Simulation summary

InCuO in P4322 by PBEsol -> Hill shear modulus 3.08 GPa, Young's modulus E in the Hill approximation 9.06 GPa, c11 59.22 GPa, c12 53.11 GPa, c13 45.24 GPa, c33 48.88 GPa
trigonal ordered AlSe0.75S0.25 in P3m1, No. 156 by PBE+D3(BJ) -> electron effective mass 0.77 m₀